[r²SCAN on HSE06 geometries] 4H-SiC, carbon-chlorine pair (C_Si–Cl_C), 4H polytype, charge +2, spin 1/2, on the hexagonal site of Si and the quasi-cubic site of C, about Cs symmetry, nucleus: Cl with 3 Si at 2.22 to 2.27 Å and 1 C at 2.53 Å, part of the defect, 2.53 Å from the atom with the most spin: quadrupolar coupling constant C_Q of chlorine-35 = 25.1 MHz, integrated spin magnetization in the atom's Voronoi volume = 0.023 electrons